Q: What does PBEsol give for Mo2Ru7Co3 (#6) (+6.75% shear, axes [100] and [010])?
A: The density of states within about 0.4 eV of the Fermi level is 0.938 states/eV per atom, the spin polarisation near the Fermi level is -0.50 %, the largest spin moment on one atom is 0.524 μB, the energy relative to the unstrained cell is 30.07 meV/atom and the shear stress is 10.88 GPa.